crystal; case; theory; remark; result
H-passivated Si(001)-(2×1); "reaction SiHCl3(g) + H* → SiHCl2* + HCl(g) (exchange with a surface group; the two bonds swap partners) at a surface Ge atom next to Ge, 2.36 nm² cell"; transition-state theory on r2SCAN+rVV10; not checked against measurements; log10 of the rate constant in s⁻¹ from the adsorbed state at 800 °C 4.6
otherwise bare Si(001)-(2×1); "reaction AsHC(CH3)3* → AsH* + H* + CH2C(CH3)2(g) (β-hydride elimination; the group's β H atom goes to a surface Si atom that is two bonds from its site) at the two atoms of one dimer (Si-AsHC(CH3)3 and Si-H), 2.36 nm² cell"; transition-state theory on RPBE//r2SCAN+rVV10; "not checked against measurements; a bare dimer is flat rather than buckled in some state"; "lg(k/s⁻¹) at 400 °C 3.4; lg(k/s⁻¹) at 600 °C 5.7; lg(k/s⁻¹) at 800 °C 7.1; lg(k/s⁻¹) at 1000 °C 8.1"
α-cristobalite SiO2(101) with single silanols (one OH per surface Si) at 4.9 per nm²; "reaction O-HfCl(OH)2* + H2O → O-Hf(OH)3* + HCl (co-reactant's ligand exchange; following O-H* + HfCl4 → O-HfCl3* + HCl and then O-HfCl3* + H2O → O-HfCl2(OH)* + HCl and then O-HfCl2(OH)* + H2O → O-HfCl(OH)2* + HCl; the grafted Hf is bonded to one O and one OH of the surface), 1.63 nm² cell"; transition-state theory on RPBE//r2SCAN+rVV10; "r2SCAN+rVV10 missed its lab check on barriers; the products lie above the transition state; the saddle may be that of another motion"; "log10 of the rate constant in s⁻¹ from the adsorbed state at 300 °C 8.5; log10 of the rate constant in s⁻¹ from the adsorbed state at 400 °C 9.1"
β-phase Si3N4(0001) with surface group densities of 6.0 nm⁻² (NH2) and 6.0 nm⁻² (NH); reaction N-H* + InMe3 → N-InMe2* + CH4 (first ligand exchange), 1.50 nm² cell; transition-state theory on rev-vdW-DF2//r2SCAN+rVV10; r2SCAN+rVV10 missed its lab check on barriers; "log10 of the rate constant in s⁻¹ from the adsorbed state at 300 °C 2.9; log10 of the rate constant in s⁻¹ from the adsorbed state at 400 °C 4.4"
clean GaAs(001)-β2(2×4); "reaction PH2C(CH3)3(g) → PHC(CH3)3* + H* (dissociative adsorption; PHC(CH3)3 goes to the Ga atom and H to the As atom) at a threefold atom at the trench's edge and the dimer atom that it bears (bare Ga and bare As), 2.55 nm² cell"; transition-state theory on ωB97M-V//r2SCAN+rVV10; r2SCAN+rVV10 missed its lab check on barriers; "log10 of the rate constant in s⁻¹ from the adsorbed state at 400 °C 1.4; log10 of the rate constant in s⁻¹ from the adsorbed state at 550 °C 3.5; log10 of the rate constant in s⁻¹ from the adsorbed state at 700 °C 5.0"
otherwise clean Ge(001)-2×1; "reaction BH* → B* + H* (decomposition of an adsorbed fragment; the group's H moves to a surface Ge atom that is bonded to its site) bridging neighbouring atoms of two dimers in one row (Ge and Ge), 2.56 nm² cell"; transition-state theory on rev-vdW-DF2//r2SCAN+rVV10; "r2SCAN+rVV10 missed its lab check on barriers; a higher saddle may lie on the way; other bonds change too; the surface rearranged as it relaxed"; "lg(k/s⁻¹) at 300 °C -2.3; lg(k/s⁻¹) at 400 °C 0.1; lg(k/s⁻¹) at 500 °C 1.8"
otherwise clean silicon (001) surface with 2×1 periodicity and a single carbon atom immediately below the reaction site; "reaction SiH3* → SiH2* + H* (decomposition of an adsorbed fragment; the group's H moves to a surface Si atom that is three or more bonds from its site, and its Si atom bonds to a surface Si atom that is two bonds from its site) at the two atoms of one dimer (Si-SiH3 and Si-H), 2.36 nm² cell"; transition-state theory on r2SCAN+rVV10; "this method missed its lab check on barriers; a state with two lone dangling bonds may have a lower, spin-polarized form; the path was followed in a higher electronic state"; "lg(k/s⁻¹) at 400 °C 5.2; lg(k/s⁻¹) at 600 °C 6.7; lg(k/s⁻¹) at 800 °C 7.7; lg(k/s⁻¹) at 1000 °C 8.4"